DFT results

a free-standing (100) film of 6 cation layers cut from polar orthorhombic (Pca21) Hf0.5Zr0.5O2, polar axis c, Hf and Zr in alternate planes, with 2 NH3 taken up on each face per 26 Å² cell
functional: r2SCAN+rVV10
remark: not checked against measurements; sensitive to the arrangement of H; the k-mesh can miss a band edge
electron affinity χ of the positively poled surface, referenced to the bulk conduction band minimum: -0.34 eV
EA (bulk band edge, negative polar face): 0.38 eV

freestanding ZrO2 membrane with (100) faces and 6 cation layers, derived from the polar oIII polymorph (Pca2_1), polar axis [001], HF-covered surfaces (1 HF/26 Å² each)
functional: r2SCAN+rVV10
remark: not checked against measurements; sensitive to the arrangement of H; the k-mesh can miss a band edge
bulk-referenced electron affinity (average of the two surfaces): 3.61 eV

a free-standing (100) film of 6 cation layers cut from monoclinic (P21/c) HfO2, 1×2 cell, bare
functional: r2SCAN+rVV10
remark: not checked against measurements; the k-mesh can miss a band edge
bulk-referenced electron affinity (average of the two surfaces): 3.38 eV